We ran PBEsol on MgSnHg$_2$S$_4$ (magnesium tin mercury sulfide) [I$\bar{4}$2m] and found that its static permittivity is 18.0.

We ran PET-OMat-S (machine-learned potential) on intermetallic LaCo$_4$Al$_3$ [R$\bar{3}$m] and found that its lowest optical phonon at the zone centre (negative if imaginary) is 85.17 cm⁻¹.